Computed values

TbTi2Ga4 (I4/mmm, #139) by r²SCAN → worst-axis ρ_0λ 26.3 ×10⁻¹⁶ Ω m²